Crystal & Symmetry & System & Functional & Remark & Result \\
\hline
orthorhombic ordered Si0.5Ge0.25Sn0.25 & Fmm2 & (110) slab, d_slab = 13.0 Å, hydrogen termination & LDA & - & calculated band gap 0.54 eV \\
tetragonal Nb5Cr4Fe & P4/mmm & (110) slab, 6.5 Å thick layer & HSE06 & - & density of states within about 0.2 eV of the Fermi level 0.545 states/eV per atom; spin polarisation near the Fermi level -16.12 %; largest spin moment on one atom 3.263 μB \\
Ti10ON & P-1 & - & OFR2 & doubtful: it includes the strain energy of another functional's geometry & formation energy -0.87 eV per atom \\
rhombohedral Ba2LaTaO6 & R-3 & - & evGW0@r2SCAN & - & calculated widest gap near the Fermi level 5.477 eV; calculated gap between filled and empty levels 5.477 eV \\
rhombohedral Te2As2S & R-3m & 2D sheet, layer count 3 & PET-OMat-S+D3(BJ) (machine-learned potential) & - & cleavage energy 0.44 J/m² \\
cubic PdAl2 & Fm-3m & substitutional Ca on the Pd site, with 12.5% calcium & HSE06 & - & density of states within about 0.4 eV of the Fermi level 0.271 states/eV per atom \\
monoclinic Y3Au4Ga2 & C2/m & - & MACE-MPA-0 (machine-learned potential) & - & formation energy -0.82 eV per atom \\
monoclinic MgCd3S2Te2 & Cm & - & PBEsol & - & volume 28.6 Å³ per atom \\
hexagonal SrLa2Ag6 & P6/mmm & - & AM05 & - & density of states within about 0.4 eV of the Fermi level 0.673 states/eV per atom \\
tetragonal La2Ni2Ag & P4/mbm & (101) slab, 10.1 Å thick layer & HSE06 & - & work function 2.71 eV \\
orthorhombic Rb2PdSSe & Imm2 & - & mBEEF & - & electron effective mass 0.80 electron masses \\
Ti5IrGa2 & I4/mmm & Al substituting for Ga, 12.5% Al & BEEF-vdW & - & density of states within about 0.4 eV of the Fermi level 0.885 states/eV per atom \\
WCr2 & I4/mmm & (001) surface, 8.8 Å film & r2SCAN & - & magnetic moment 0.93 μB per atom \\
monoclinic CdZn4Se4Te & Cm & neutral Se-site vacancy (site 1 of 4), supercell size: 30 atoms & PBEsol & - & calculated gap between filled and empty levels 0.000 eV \\
tetragonal MgSc5Ni4 & P4/mmm & (110) slab, 4.5 Å thick layer & SevenNet-0 (machine-learned potential) & - & surface energy 1.02 J/m² \\
Rb2OsF6 & Fm-3m & (110) surface, 12.2 Å film & r2SCAN & - & largest spin moment on one atom 1.193 μB \\